First-principles data

Formula	System	Functional	Remark	Result
bare Cu(111)	C atom (bonded to 3 H and C; one of 2 alike) of intact adsorbed 3-hexyne, coverage 0.67 per nm²	PBEsol ΔSCF on r²SCAN+rVV10 geometries	its lab check passed, but had no case like this	core-level C 1s binding energy (from the Fermi level, calibrated to one measured line) 284.48 eV
(0001)-oriented wurtzite ZnO between shorted (111)-oriented copper electrodes	8 cation planes thick, fcc Cu strained to fit the film, abrupt single-domain model	r²SCAN+rVV10	the same calculation in HSE06 missed its lab check; sensitive to the k-mesh; a band edge is near the Fermi level in r2SCAN+rVV10, so carriers may spill into the film	electron barrier (interface that the polarization points away from) -0.40 eV; electron barrier (interface that the polarization points toward) 0.16 eV; hole barrier (interface that the polarization points away from) 1.58 eV; hole barrier (interface that the polarization points toward) 1.03 eV
hydroxylated anatase TiO₂ (001) facet with 4.7 singly coordinated OH groups per nm²	F atom (bonded to Mo; F-Mo 1.84 Å; one of 2 alike) of intact adsorbed MoF6, coverage 0.78 per nm²	PBEsol ΔSCF on r²SCAN+rVV10 geometries	its lab check passed, but had no case like this; the real surface's full reconstruction is left out; at best metastable, as a reacted form is lower; less sure, as electrons probably drifted into a level that the hole pulls down	core-level F 1s binding energy (from the vacuum level of the adsorbate-free surface, calibrated to one measured line) 690.40 eV
Cl-terminated (1̄11) surface of monoclinic HfO₂ with 9.2 Cl atoms per nm²	reaction Hf* + 4 Cl* + 3 Hacnac(g) → Hf vacancy + HfCl(acnac)3(g) + 3 HCl(g) (acnac = 4-iminopent-2-en-2-olate) at a top Hf atom (originally bonded to 4 O and 3 Cl), 1.31 nm² cell	RPBE//r²SCAN+rVV10	r2SCAN+rVV10 missed its lab check on which materials etch; includes the strain of a crowded layer; may include a rearrangement of the surface	overall reaction energy per atom removed -1.64 eV